Crystal  Space group  Method  Remark  ΔH_mix relative to MoS3 (Imma) and WS3 (Imma) [meV per atom]
ordered Mo0.5W0.5S3  #12  r2SCAN  doubtful: the cell and its end members may not have kept one structure  -1.266